Compound	Symmetry	Functional	Shear modulus [GPa]	Young's modulus [GPa]
CuMg3O4 (copper magnesium oxide)	Cmmm, No. 65	r²SCAN+U	108	266
TiWC2 (titanium tungsten carbide)	P6_3/mmc, No. 194	r²SCAN	241.4	582
Cr2ReO6 (chromium rhenium oxide)	P4_2/mnm, No. 136	r²SCAN	122	313
Li2B3O4N	I-4m2, No. 119	r²SCAN	119	301